With optB88-vdW//rev-vdW-DF2, we obtain for the bond scission of adsorbed CHCHCHCHC that gives CHCHCCHC* and H* on cobalt (0001) (remark: not checked against measurements) a reaction energy with each species adsorbed separately of 0.15 eV.
With rev-vdW-DF2, we obtain for the reaction SiCl2I* → SiCl2* + I* on Ru/Si-terminated CsCl-type RuSi(110) (remark: not checked against measurements) a reaction energy with each species adsorbed separately of -0.17 eV.